{"formula": "AlCl3 adsorbed on Al/Sc-terminated Al3Sc(111) precovered with 10.3 Sc per nm²", "case": "1.16 nm² cell", "xc": "rev-vdW-DF2", "remark": "the program warned about an electronic state; an adsorbed state may be short-lived; it may split as it lands", "shortest Al–Sc bond length between adsorbate and surface [angstrom]": 2.65, "shortest Cl–Sc bond length between adsorbate and surface [angstrom]": 2.48, "intra-adsorbate Al–Cl bond length [angstrom]": 2.39}